Computed values

According to GGA-PBEsol, the band of the rock of CH3 bonded to S (2 modes per cell) at the reacting site after the step OH* + MeSO3H → O3SMe* + H2O on hydroxylated (-111)-oriented monoclinic HfO2 surface with 2.3 × 10¹⁴ terminal and 2.3 × 10¹⁴ bridging OH per cm² (cell area 1.3 nm²) (remark: not checked against measurements; the product may have lower forms; rough, from few k-points) has an in-plane infrared intensity Ix + Iy per cell of 3.2 km/mol. According to r2SCAN+rVV10, the band of the bend of OH bonded to three La (mixed with the antisymmetric La-O stretch of OH bonded to three La; the 5th highest in wavenumber of 6 such; 6 modes per cell) on hydroxylated hexagonal La2O3(0001) at a coverage of 10.0 OH per nm² (cell area 1.2 nm²) (remark: not checked against measurements; one of several forms of this termination) has an IR intensity per cell with the field normal to the surface of 20 km/mol.